Simulation summary

ordered Mg0.5Zn0.5O(11-20) slab (R3m, #160), thickness t = 8.1 Å | BLYP | E_vac − E_CBM: 3.3 eV
MoTe2, sheet | hybrid DFT (HSE06) | E_vac − E_CBM: 3.5 eV